crystal  symmetry  functional  density of states at the Fermi level [per eV per atom]
Ge4HfNi4Zr2  Immm  r²SCAN  0.32
YMgZnAl  F-43m  r²SCAN  0.23
CoCuHfSc  F-43m  r²SCAN  0.52
NiPb3Tb5  P6_3/mcm  r²SCAN  0.78
CaInYZn  F-43m  r²SCAN  0.40
N2SSbSc4  P-6m2  r²SCAN  0.54
Cu5Ni2Zn5  C2/m  r²SCAN  0.39
HfZr5Ru6  Immm  r²SCAN  0.22
PdCu12Au3  P4/mmm  r²SCAN  0.23
Rh4Pd  Immm  r²SCAN  1.39
AuC2Hf4In  P-6m2  r²SCAN  0.62
CHf6N  P-31c  r²SCAN  0.68
La8AsP3Te4  R-3m  r²SCAN+rVV10  0.44
LiV3I8  R-3m  r²SCAN+U+rVV10  0.49
PtZn2Zr  Cmcm  r²SCAN  0.60
LaGa2Al  C2/m  r²SCAN  0.16
Cu13Pd2  P-1  r²SCAN  0.32
Ge2O27W9  Cm  r²SCAN+U  0.12
Ba4GeBi  C2/c  r²SCAN  0.45
Ba2NiO6Ta  Fm-3m  r²SCAN+U  0.17
Mg3NiAu4  P4/mmm  r²SCAN  0.40
Ag6Ba2GaZn  R-3m  r²SCAN  0.48
ordered Mg0.2Zn0.8Cu  P4/mmm  r²SCAN  0.24
CuGa3  P4/mmm  r²SCAN  0.29